Formula  Space group  Case  Method  Remark  Result
CoCuSn₄  P4/mmm, no. 123  -  DFT (LDA)  -  average DOS within approximately ±0.2 eV of the Fermi level 0.459 states/eV per atom
VMo  Pmmn, no. 59  -  DFT (PBEsol)  -  average DOS within approximately ±0.2 eV of the Fermi level 0.802 states/eV per atom
Ta4GaAlC2  P-6m2  (11-20) surface, 6.2 Å film  DFT (r2SCAN)  -  average DOS within approximately ±0.2 eV of the Fermi level 0.518 states/eV per atom
ZrTiMoPd(110)  F4̄3m, no. 216  slab thickness = 9.1 Å  DFT (PBEsol)  -  average DOS within approximately ±0.2 eV of the Fermi level 0.826 states/eV per atom
HfTi3Cu2  P4mm  (110) surface, 6.3 Å film  DFT (r2SCAN)  -  average DOS within approximately ±0.2 eV of the Fermi level 1.404 states/eV per atom
CoPt3  I4/mmm  (100) surface, 7.6 Å film  hybrid DFT (HSE06)  -  average DOS within approximately ±0.2 eV of the Fermi level 0.441 states/eV per atom; spin polarisation of the electronic states near the Fermi level -20.77 %; largest on-site spin moment 2.582 μB
AgCu₇(110)  P4/mmm, no. 123  slab thickness = 7.4 Å  DFT (r2SCAN)  doubtful  average DOS within approximately ±0.2 eV of the Fermi level 0.376 states/eV per atom
LaCoBN(100)  P4/nmm, no. 129  slab thickness = 5.5 Å  DFT (r2SCAN)  -  average DOS within approximately ±0.2 eV of the Fermi level 0.340 states/eV per atom
WPtNi₂  I4̄m2, no. 119  -  vdW-DF-C09  -  average DOS within approximately ±0.2 eV of the Fermi level 0.668 states/eV per atom; average electron speed at the Fermi level 3.154 10⁵ m/s
MgLaPt(100)  P4/nmm, no. 129  slab thickness = 8.4 Å  DFT (PBEsol)  -  average DOS within approximately ±0.2 eV of the Fermi level 0.690 states/eV per atom
Ti₃CN₂(010)  Cmcm, no. 63  slab thickness = 12.7 Å  DFT (r2SCAN)  -  average DOS within approximately ±0.2 eV of the Fermi level 0.358 states/eV per atom
YNi2In  P63/mmc  (10-10) surface, 11.3 Å film  DFT (PBEsol)  -  average DOS within approximately ±0.2 eV of the Fermi level 0.679 states/eV per atom
HfAgZn  -  (100) film, about 8 Å thick (on the ordered crystal's own axes), with Au for the outermost Ag  DFT (r2SCAN)  -  average DOS within approximately ±0.2 eV of the Fermi level 0.793 states/eV per atom
HfCu₂In  -  (110)-cut slab, about 9 Å thick, with gold in place of the outermost copper  hybrid DFT (HSE06)  -  average DOS within approximately ±0.2 eV of the Fermi level 0.411 states/eV per atom
Hf₂Rh₂In  P4/mbm, no. 127  -  DFT (PBEsol)  doubtful  average DOS within approximately ±0.2 eV of the Fermi level 0.591 states/eV per atom
Fe₂IrRh₆(001)  C2/m, no. 12  slab thickness = 6.4 Å  r2SCAN+rVV10  -  average DOS within approximately ±0.2 eV of the Fermi level 1.271 states/eV per atom; spin polarisation of the electronic states near the Fermi level 4.18 %; largest on-site spin moment 3.428 μB
NiSn₆Bi(110)  C2/m, no. 12  slab thickness = 10.3 Å  r2SCAN+rVV10  -  average DOS within approximately ±0.2 eV of the Fermi level 0.437 states/eV per atom
TiCoAl  Cmcm  (110) surface, 10.9 Å film  DFT (r2SCAN)  -  average DOS within approximately ±0.2 eV of the Fermi level 0.838 states/eV per atom
Rh₂AgSn₂(100)  P4/mbm, no. 127  slab thickness = 11.3 Å  BEEF-vdW  -  average DOS within approximately ±0.2 eV of the Fermi level 0.563 states/eV per atom
Sc3PdNi2  P4/mmm  (110) surface, 9.0 Å film  SCAN+rVV10  -  average DOS within approximately ±0.2 eV of the Fermi level 0.606 states/eV per atom
V₃Fe₂  P4/mmm, no. 123  -  DFT (PBEsol)  -  average DOS within approximately ±0.2 eV of the Fermi level 1.212 states/eV per atom; spin polarisation of the electronic states near the Fermi level 44.04 %; largest on-site spin moment 0.916 μB
InB₄Sb₅(100)  Imm2, no. 44  slab thickness = 5.6 Å  DFT (r2SCAN)  -  average DOS within approximately ±0.2 eV of the Fermi level 0.123 states/eV per atom
V₂Fe(101̄0)  P3̄m1, no. 164  slab thickness = 14.0 Å  DFT (LDA)  -  average DOS within approximately ±0.2 eV of the Fermi level 0.936 states/eV per atom
ScTiCo₂(110)  Fm3̄m, no. 225  slab thickness = 6.4 Å  DFT (LDA)  doubtful  average DOS within approximately ±0.2 eV of the Fermi level 0.819 states/eV per atom